Computed values

r²SCAN gives an O atom (bonded to 1 In, 1 Ga and 1 Zn; 3.30 Å from the defect) at an O vacancy holding one H (charge +1; as H on metal; the missing O was bonded to 4 Zn; nearest metals Zn at 1.8 Å, Zn at 2.1 Å, Zn at 2.7 Å, Zn at 2.8 Å and Ga at 3.5 Å) in amorphous 1:3:6 indium-gallium-zinc oxide (remark: such values missed their lab check; a learned potential made the glass) a ¹⁷O quadrupolar coupling constant C_Q of 5.05 MHz and an electric-field-gradient (EFG) asymmetry η of 0.09. RPBE//rev-vdW-DF2 predicts that the reaction AlH2(CH3)* → AlH(CH3)* + H* on Al/Cu-terminated η2-CuAl(001) (axes b < c < a) (remark: this method puts whole depositions too far uphill) has a ΔE_rxn (species adsorbed separately) of 0.14 eV. r²SCAN gives a Zn atom (bonded to 4 O; 3.78 Å from the defect) (the lower in shift of 2 such) at an O vacancy (charge +2; the missing O was bonded to 1 Ga and 2 Zn; nearest metals Zn at 2.0 Å, Zn at 2.7 Å, Ga at 2.7 Å, Zn at 2.8 Å and Zn at 3.0 Å) in amorphous Ga-Zn oxide (Ga:Zn = 1:5) (remark: not checked against measurements; a learned potential made the glass; includes a lasting rearrangement of the glass; without the cell's charged background, about 0.2 eV higher per unit of positive charge; with the core hole its sign may differ) a Zn 1s BE shift (initial state only) vs. mean Zn BE of the defect-free film of -0.03 eV and a defect-induced initial-state shift in the Zn 1s binding energy of the same atom of 0.09 eV. r²SCAN gives substitutional Ge on the Rh site at the Σ3 (111)[1-10] symmetric tilt grain boundary of CsCl-type RhAl (substituting on the most open Rh site, one solute atom per 0.61 nm²) (remark: not checked against measurements) an energy of the segregated solute minus that of the solute on a substitutional site in bulk RhAl of -0.95 eV. r²SCAN gives a Zn atom (bonded to 4 O; 2.46 Å from the defect) at interstitial H (charge -1; as a hydroxyl; nearest metals Zn at 2.4 Å, Zn at 2.5 Å, Zn at 2.6 Å, Zn at 2.7 Å and In at 2.8 Å) in amorphous 1:1:2 indium-gallium-zinc oxide (remark: not checked against measurements; a learned potential made the glass; it may ionize in a larger cell; metals trap two of the electrons, and in HSE06 such forms are almost never as stable as charge +1; without the cell's charged background, about 0.2 eV higher per unit of positive charge; with the core hole its sign may differ) a Zn 1s BE shift (initial state only) vs. mean Zn BE of the defect-free film of -0.31 eV and a defect-induced initial-state shift in the Zn 1s binding energy of the same atom of -0.28 eV. PBEsol on HSE06 geometries gives the La_{Hf}–H_{i} pair in ordered Hf0.5Zr0.5O2 [Pc, monoclinic] (polar orthorhombic phase, Hf and Zr in alternate (001) planes, charge +1, spin 1/2, about C1 symmetry, nucleus: La with 8 O at 2.30 to 2.94 Å and 1 H at 2.92 Å, part of the defect, 2.31 Å from the atom with the most spin) (remark: a lower, rearranged state exists) an atomic spin population (Voronoi partitioning) of 0.035 electrons. PBEsol on r²SCAN+rVV10 geometries gives a shorted capacitor of polar (Pca21) Hf0.5Zr0.5O2 (001) between Ti-ended TiN(111) electrodes (8 cation planes thick, ordered alloy, rock-salt TiN strained to fit the film, abrupt single-domain model, polarization counted from cubic fluorite, with 1/2 O added for each outermost cation at its top interface, polarized away from the top interface) (remark: not checked against measurements; the film became distorted at an interface) an out-of-plane internal field E_int in the film (positive if parallel to the polarization) of -1.9 MV/cm. ωB97X-D3(BJ) predicts that the product complex of the gas-phase protolysis Sc(acac)3 + HCl → Sc(acac)2Cl + Hacac (singlet; Hacac: acetylacetone (enol), acac: acetylacetonate) has a separation of the hydrogen and oxygen atoms between which the reaction forms a bond of 0.99 Å and a Mayer bond order of the H–O bond formed in the reaction of 0.89.